DFT results

Calculations on Ba₂TiTaO₆ in No. 123 (biaxial ε∥ = +1%, (001) plane) with PBEsol yield a density of states within about 0.2 eV of the Fermi energy of 0.219 states/eV per atom, a strain energy of 2.794 meV per atom and a mean in-plane stress (negative in compression) of 3.734 GPa.

Calculations on ordered GaP₀.₇₅As₀.₂₅ in No. 166 with PBEsol yield a density of states within about 0.2 eV of the Fermi energy of 0.468 states/eV per atom.